Simulation summary

Task: estimate the r2SCAN meta-GGA result for hexagonal Al4 Au6 La1 (P-6m2).
Answer: bare intraband plasma frequency ħω_p 5.05 eV, minimum Drude plasma frequency over polarization directions 4.70 eV, ħω of the lowest plasmon 11.88 eV, plasmonic FOM (−Re ε/Im ε) at 633 nm 0.46, solar absorptivity of the opaque material 34 % and light transmittance τ_v of a 10 nm layer 24 %

Q: What does r2SCAN meta-GGA give for orthorhombic Mg1 Si2 Sr1 (Pnma)?
A: The bare intraband plasma frequency ħω_p is 2.30 eV, the minimum Drude plasma frequency over polarization directions is 1.80 eV, the ħω of the lowest plasmon is 13.32 eV, the solar absorptivity of the opaque material is 56 %, the light transmittance τ_v of a 10 nm layer is 30 % and the hyperbolic bandwidth is 0.00 eV.

Task: estimate the r2SCAN meta-GGA result for hexagonal Al1 Au1 Sr1 (P63/mmc).
Answer: bare intraband plasma frequency ħω_p 5.70 eV, minimum Drude plasma frequency over polarization directions 4.95 eV, ħω of the lowest plasmon 3.39 eV, width of the transparent window on the high-energy side of the plasmon 0.00 eV, plasmonic FOM (−Re ε/Im ε) at 633 nm 1.5 and solar absorptivity of the opaque material 30 %

Q: What does r2SCAN meta-GGA give for tetragonal C1 Ga2 Ru2 Y1 (P4/mmm)?
A: The bare intraband plasma frequency ħω_p is 4.07 eV, the minimum Drude plasma frequency over polarization directions is 3.98 eV, the ħω of the lowest plasmon is 15.54 eV, the plasmonic FOM (−Re ε/Im ε) at 633 nm is 0.11, the solar absorptivity of the opaque material is 45 % and the light transmittance τ_v of a 10 nm layer is 33 %.

Task: estimate the r2SCAN meta-GGA result for rhombohedral Ca3 Pd1 Zn8 (R-3m).
Answer: bare intraband plasma frequency ħω_p 4.49 eV, minimum Drude plasma frequency over polarization directions 4.06 eV, ħω of the lowest plasmon 11.59 eV, plasmonic FOM (−Re ε/Im ε) at 633 nm 0.94, solar absorptivity of the opaque material 26 % and light transmittance τ_v of a 10 nm layer 28 %

Task: estimate the r2SCAN meta-GGA result for orthorhombic Cu3 Pt1 Sr2 (Pmm2).
Answer: bare intraband plasma frequency ħω_p 4.37 eV, minimum Drude plasma frequency over polarization directions 3.73 eV, ħω of the lowest plasmon 7.23 eV, solar absorptivity of the opaque material 47 %, light transmittance τ_v of a 10 nm layer 37 % and hyperbolic bandwidth 0.00 eV

Q: What does r2SCAN meta-GGA give for tetragonal Cu1 Mg2 Ni2 (P4/mbm)?
A: The bare intraband plasma frequency ħω_p is 4.40 eV, the minimum Drude plasma frequency over polarization directions is 2.94 eV, the ħω of the lowest plasmon is 9.38 eV, the plasmonic FOM (−Re ε/Im ε) at 633 nm is 0.04, the solar absorptivity of the opaque material is 41 % and the light transmittance τ_v of a 10 nm layer is 22 %.

Task: estimate the r2SCAN meta-GGA result for orthorhombic Cu3 Si1 (Pmm2).
Answer: bare intraband plasma frequency ħω_p 7.50 eV, minimum Drude plasma frequency over polarization directions 7.01 eV, ħω of the lowest plasmon 16.22 eV, plasmonic FOM (−Re ε/Im ε) at 633 nm 0.94, solar absorptivity of the opaque material 30 % and light transmittance τ_v of a 10 nm layer 29 %

Q: What does r2SCAN meta-GGA give for orthorhombic Au2 Ge3 La2 (Cmcm)?
A: The bare intraband plasma frequency ħω_p is 2.68 eV, the minimum Drude plasma frequency over polarization directions is 2.16 eV, the ħω of the lowest plasmon is 13.46 eV, the solar absorptivity of the opaque material is 45 %, the light transmittance τ_v of a 10 nm layer is 22 % and the hyperbolic bandwidth is 0.00 eV.

Task: estimate the r2SCAN meta-GGA result for tetragonal Al1 Pd1 Sr1 (P4/nmm).
Answer: bare intraband plasma frequency ħω_p 5.14 eV, minimum Drude plasma frequency over polarization directions 2.57 eV, ħω of the lowest plasmon 11.64 eV, plasmonic FOM (−Re ε/Im ε) at 633 nm 0.78, solar absorptivity of the opaque material 30 % and light transmittance τ_v of a 10 nm layer 41 %

Task: estimate the r2SCAN meta-GGA result for monoclinic Ca2 Ni3 Si2 (C2/m).
Answer: bare intraband plasma frequency ħω_p 3.65 eV, minimum Drude plasma frequency over polarization directions 1.46 eV, ħω of the lowest plasmon 15.09 eV, plasmonic FOM (−Re ε/Im ε) at 633 nm 0.05, solar absorptivity of the opaque material 46 % and light transmittance τ_v of a 10 nm layer 34 %

Q: What does r2SCAN meta-GGA give for Mg8Ni (I4/mmm)?
A: The bare intraband plasma frequency ħω_p is 5.66 eV, the minimum Drude plasma frequency over polarization directions is 5.52 eV, the ħω of the lowest plasmon is 11.38 eV, the plasmonic FOM (−Re ε/Im ε) at 633 nm is 1.2, the solar absorptivity of the opaque material is 21 % and the light transmittance τ_v of a 10 nm layer is 17 %.

Task: estimate the r²SCAN+rVV10 result for trigonal In3 Sb2 (P-3m1).
Answer: bare intraband plasma frequency ħω_p 4.36 eV, minimum Drude plasma frequency over polarization directions 3.51 eV, ħω of the lowest plasmon 12.58 eV, plasmonic FOM (−Re ε/Im ε) at 633 nm 0.25, solar absorptivity of the opaque material 36 % and light transmittance τ_v of a 10 nm layer 13 %

Q: What does r2SCAN meta-GGA give for ScAl2 (P63/mmc)?
A: The bare intraband plasma frequency ħω_p is 3.00 eV, the minimum Drude plasma frequency over polarization directions is 1.80 eV, the ħω of the lowest plasmon is 15.07 eV, the plasmonic FOM (−Re ε/Im ε) at 633 nm is 0.03, the solar absorptivity of the opaque material is 40 % and the light transmittance τ_v of a 10 nm layer is 17 %.

Q: What does r2SCAN meta-GGA give for tetragonal Ni1 Ru1 Sn4 (I4/mcm)?
A: The bare intraband plasma frequency ħω_p is 3.99 eV, the minimum Drude plasma frequency over polarization directions is 3.37 eV, the ħω of the lowest plasmon is 15.33 eV, the solar absorptivity of the opaque material is 45 %, the light transmittance τ_v of a 10 nm layer is 23 % and the hyperbolic bandwidth is 0.00 eV.

Task: estimate the r2SCAN meta-GGA result for tetragonal In2 Ti1 V1 (P4/mmm).
Answer: bare intraband plasma frequency ħω_p 3.08 eV, minimum Drude plasma frequency over polarization directions 2.71 eV, ħω of the lowest plasmon 13.28 eV, solar absorptivity of the opaque material 49 %, light transmittance τ_v of a 10 nm layer 22 % and hyperbolic bandwidth 0.00 eV